compound; space group; case; method; μ(W) [μB]
Ru; P63/mmc; solute W on the (0001) surface, unreconstructed, with the A step (close-packed, with a square microfacet), on the vicinal (01-19) surface with terraces 10.5 Å wide on average, between A and B steps in turn, one W per 8.1 Å of step, with W as an adatom on the terrace, in an hcp hollow; RPBE on rescaled PBEsol geometries; 0.0